First-principles data

Crystal	Space group	System	Functional	Remark	Formation energy at the VBM for charge state +1 [eV]
TaON	C2/m	S on N's site, site 4i at 0.05 0 0.86, in the growth that favours it most	r²SCAN with HSE06 band edges	further charges may be stable	-0.93